Formula & Case & Theory & Metastable transition level above valence band (0/-1) [eV] & Metastable transition level above valence band (-1/-2) [eV] \\
\hline
baddeleyite-type HfO2 & interstitial oxygen (O_i) & r2SCAN meta-GGA & 1.93 & 1.38 \\